formula & symmetry & system & functional & remark & result \\
\hline
Cu$_{4}$WO$_{5}$(100) surface & I$\bar{4}$ & on: cation & r2SCAN+U+rVV10 & - & CO adsorption energy at a metal or metalloid cation site -1.52 eV; H$_{2}$O adsorption energy at a metal or metalloid cation site -0.70 eV; adsorption energy difference (CO minus H$_{2}$O) at a metal or metalloid cation site -0.82 eV \\
Bi$_{2}$CoIrSe$_{2}$(001) surface & P2$_{1}$ & - & the study of a molecule's splitting in DFT (r2SCAN, on a path from the gas that only a learned potential relaxed) & on (001) & ΔE‡_diss from H$_{2}$(g) (r²SCAN) 0 eV \\